Simulation summary

BaSrTiRuO6 (F-43m, no. 216), uniaxially strained by +4.5% along [111] by rVV10 → total magnetic moment per atom 0.20 μB per atom
VFeIr2 (Pmmm, no. 47) by AM05 → total magnetic moment per atom 0.52 μB per atom
Co2ScO6 (P-31m, no. 162), in the unit cell of Co2BiO6 by PBEsol → total magnetic moment per atom 0.33 μB per atom
Ag2FeGeSe4 (Pmn2_1, no. 31) by PBEsol (remark: not the ground state) → total magnetic moment per atom 0.49 μB per atom
Fe5Pt4Ni4 (I4/m, no. 87), pressure: 4 GPa by r²SCAN → total magnetic moment per atom 1.49 μB per atom
VMn11B2C2 (Amm2, no. 38) by PBE → total magnetic moment per atom 0.16 μB per atom
NiCr2S4 (Fd-3m, no. 227) by PBEsol (remark: doubtful) → total magnetic moment per atom 0.60 μB per atom
Fe5PtPdNi (Imma, no. 74) by GAM → total magnetic moment per atom 1.98 μB per atom
Mn8N (Fm-3m, no. 225) by vdW-DF-cx (remark: doubtful) → total magnetic moment per atom 0.02 μB per atom
VSe2 (P-3m1, no. 164), alternating spin-up and spin-down (10-10) planes by HSE06+D3(BJ) (remark: doubtful) → total magnetic moment per atom 0.00 μB per atom
U2CoPtSn (Pmc21) by LDA → total magnetic moment per atom 0.46 μB per atom
FeRhAl2 (P4/mmm, no. 123), in the unit cell of FeCoAl2 by PBEsol+SOC → total magnetic moment per atom 0.08 μB per atom
Ce2PdIn8 (P4/mmm, no. 123), uniaxially strained by +1.5% along [100] by r²SCAN → total magnetic moment per atom 0.19 μB per atom
CaEuFe4Si4 (Cmmm), -3% biaxial strain in the (010) plane, other dimensions held by r²SCAN (remark: doubtful: it relaxed to a cell whose proportions differ from the given one's by over 8%) → total magnetic moment per atom 1.50 μB per atom
1T-Li2NiO2, moments aligned ↑↑↓ by LDA → total magnetic moment per atom 0.13 μB per atom
CuFePb (P4/nmm), on the lattice of CuFeSb by SCAN+rVV10 → total magnetic moment per atom 0.89 μB per atom
Fe2VCSn (P4/mmm, no. 123) by r²SCAN (remark: not the ground state) → total magnetic moment per atom 0.94 μB per atom
TiTe3 (P4/mmm, no. 123), -2% (110) biaxial strain by vdW-DF2 → total magnetic moment per atom 0.53 μB per atom
Co4CuRhAl2 (Cmmm) by r²SCAN → total magnetic moment per atom 0.83 μB per atom
Ag2Cu2O3 (I41/amd) by PBEsol+SOC (remark: doubtful) → total magnetic moment per atom 0.07 μB per atom
Pb2RuTaO6 (P4/mmm, no. 123) by OFR2 → total magnetic moment per atom 0.10 μB per atom
Zr3VO (Cmcm), spins alternating (001) planes by r²SCAN → total magnetic moment per atom 0.00 μB per atom
CsIrF6 (R-3m, no. 166), uniaxially strained by -0.75% along [0001] by HSEsol → total magnetic moment per atom 0.25 μB per atom
FePt2 (I4_1/amd, no. 141), alternating spin-up and spin-down (110) planes by HSE06 → total magnetic moment per atom 0.00 μB per atom